Simulation summary

At the r2SCAN+rVV10 level, CoNiTe4 [C2/m] shows a quadrupole coupling size (Co) of 22.3 MHz and a highest NQR line (Co) of 4.77 MHz. At the DFT (r2SCAN) level, Al4IrCo2 [R-3m] shows an interband ε2 (3 eV) of 8.5 and an interband ε2 (5 eV) of 8.9. At the r2SCAN+rVV10 level, In4Cu3Ba8N5 [Immm] shows an interband ε2 (3 eV) of 11 and an interband ε2 (5 eV) of 4.8. At the DFT (r2SCAN) level, Hg2Ba [P6/mmm] shows a resistivity times mean free path along worst axis of 18.0 ×10⁻¹⁶ Ω m².